Simulation summary

Q: What does LDA give for TiPt2CoGe2 (P-6m2)?
A: The total magnetic moment per atom is 0.06 μ_B/atom.

Task: estimate the LDA result for C₁₇H₁₅NO₄ (P1).
Answer: calculated Eg 2.29 eV

Task: estimate the r2SCAN result for Sn₂AlPd₉ (P4/mmm).
Answer: ρ_calc 10.85 g cm⁻³, mean nearest-neighbour distance 2.768 Å, cell parameter a 3.976 Å, lattice constant c 11.83 Å and mean Pd-site bond distance (CN = 12) 2.804 Å

Q: What does PBEsol give for Ru4CoAu4 (I4/mmm) (-2.4% biaxial strain in the (100) plane)?
A: The total magnetic moment per atom is 0.34 μ_B/atom.

Task: estimate the PBEsol result for Mn₃MgSe₂Te₂ (P3m1).
Answer: volume per atom 28.1 Å^3/atom

Task: estimate the MS0 result for SnGe2Si2 (Imm2) (+4.5% uniaxial strain along [100], other dimensions held) (remark: doubtful: the gap is so narrow that the bands may be crossed or inverted).
Answer: calculated min. direct gap 0.200 eV

Task: estimate the r2SCAN result for NiGeO₂ (P1) (2 GPa).
Answer: volume per atom 11.1 Å^3/atom

Task: estimate the PET-OMat-S (machine-learned potential) result for Ag₃Ni₁₂Pd (P4/mmm).
Answer: bulk elastic modulus 173 GPa

Task: estimate the PBEsol result for OsCoBa₂O₆ (Fm3̄m).
Answer: volume per atom 12.7 Å^3/atom

Q: What does LDA give for SnGeSeTe (R3m) (remark: without LO-TO splitting)?
A: The highest-frequency Γ mode without LO–TO splitting is 177 cm-1.

Q: What does r2SCAN give for VNbLi₂S₄ (P6̄m2) (remark: doubtful: the gap is so narrow that the bands may be inverted)?
A: The direction-averaged hole mass mh (harmonic mean) is 0.817 m_e.

Q: What does SevenNet-l3i5 (machine-learned potential) give for Ca₃BaO₁₂ (C2)?
A: The heat of formation is -1.36 eV per atom.

Task: estimate the PBEsol+SOC result for UKCsBr₆ (F4̄3m).
Answer: total magnetic moment per atom 0.18 μ_B/atom

Task: estimate the WC result for NbCr₃Cu₂S₈ (R3̄m).
Answer: total magnetic moment per atom 0.60 μ_B/atom

Task: estimate the PBEsol result for PuPt2 (Fd-3m).
Answer: spin polarisation in the vicinity of the Fermi level 85.52 % and max. atomic spin moment ms 4.960 Bohr magnetons

Task: estimate the PBEsol+DMFT result for LiIrNiGa (F-43m) (on the lattice of MgIrNiGa).
Answer: calculated Eg 0.00 eV